According to PET-OMat-S (machine-learned potential), orthorhombic ordered Zr₀.₅Ti₀.₅GeSi (space group No. 22) has an energy of mixing from TiGeSi and ZrGeSi in the F222 structure of 30.80 meV/atom.